orthorhombic Ti3MoAl8 intermetallic in Imm2, [100] axis strained uniaxially by -2% by PBEsol => a-axis length 3.831 Å, cell length b 3.951 Å, unit-cell parameter c 24.21 Å, volumetric mass density 4.127 g/cc, mean distance to the closest neighbouring atom 2.676 Å, shortest bond length from Al to its first coordination sphere 2.627 Å